First-principles data

Si(100)(2×1)-Cl, one Cl atop each dimer atom, etch step (*Ge)SiCl3 → *GeCl + SiCl2(g) (SiCl2 leaving; once the site has reacted with 2 Cl2; Ge in place of two of the site's Si neighbours), 1.18 nm² cell; r2SCAN+rVV10 (remark: includes the strain of a crowded layer); zero-point correction to the activation barrier -0.03 eV; ΔE_ZPE for the reaction to the separated products -0.07 eV
hydroxylated (101) surface of α-cristobalite SiO2 with 4.9 single silanol groups nm⁻², etch step (*NH)3SiF + HCl(g) → (*NH)2SiClF + *NH2 (HCl breaking the Si-N back bond; NH in place of three of the site's O neighbours), 1.63 nm² cell; r2SCAN+rVV10 (remark: the saddle covers only a later part of the step); ZPE correction to the activation energy from the adsorbed state 0.14 eV; change in zero-point energy from the separated reactants to the transition state 0.20 eV